Calculated properties

Ba2Pt3CuSn4 (space group P-4m2, #115), +4.5% uniaxial strain along [001], other dimensions held / HSE06 hybrid DFT / density of states N(E) averaged over approximately EF ± 0.2 eV: 0.437 states/eV per atom / energy relative to the unstrained structure: 16.52 meV atom⁻¹ / uniaxial normal stress (compression negative): 4.567 GPa
Ta2OsIr2NiZn2 (space group C222, #21), at 15 GPa / DFT-LDA / density of states N(E) averaged over approximately EF ± 0.4 eV: 0.415 states/eV per atom
Ga2SnI6 (space group R3, #146) / rev-vdW-DF2 / atomic volume: 40.0 Å3/atom
MgZnS2 (space group Pmc2_1, #26), -2.4% uniaxial strain along [010] / MS2 / hole effective mass (harmonic mean over directions): 0.690 m₀
TaRuCoGa (space group F-43m), -2% biaxial strain in the (111) plane / DFT-LDA / atomic volume: 13.0 Å3/atom
LTO La2NiO4, at 10 GPa / N12 / total magnetic moment per atom: 0.07 μB/atom
MgMnF6 (space group Fm-3m, #225), spins 90° spiral / DFT (PBEsol) / average nearest-neighbour interatomic distance: 1.823 Å
Ru7Al (space group Fm-3m, #225) / DFT (PBEsol) / K0: 301 GPa